Computed values

1. ferroelectric LiTaO3 [R3c], Be on Li's site: DFT (r2SCAN) (remark: this charge state isn't settled) nearest-neighbour Be–O distance, charge state 0 1.58 Å, off-centre displacement of the Be atom at charge 0 0.57 Å
2. rutile germanium oxide, Be at the Ge position: DFT (r2SCAN) nearest-neighbour Be–O distance, charge state 0 1.62 Å, off-centre displacement of the Be atom at charge 0 0.44 Å, nearest-neighbour Be–O distance, charge state -1 1.83 Å, off-centre displacement of the Be atom at charge -1 0.02 Å, nearest-neighbour Be–O distance, charge state -2 1.83 Å, off-centre displacement of the Be atom at charge -2 0.03 Å